Within HSE06 with spin-orbit coupling where it matters, at 300 K, orthorhombic indium monosulfide (InS) (Pnnm) is found to have a density-of-states mass of the holes in HSE06 of 1.37 mₑ.